Computed values

Crystal  Space group  Case  Method  N(E) within ~0.4 eV of EF [states/eV per atom]
trigonal ZrHfCS  P-3m1  Te_S, 1 in 8  r2SCAN+SOC  0.212
LaZnC  C2/m  -  r2SCAN  0.663
orthorhombic CuPtLa2Mg4  Amm2  Mn_Cu, 1 in 4  r2SCAN  0.576
trigonal TaZr2Ba3O9  P-3m1  neutral v_O (next to 2 Zr), 30-atom cell  SCAN+rVV10  0.239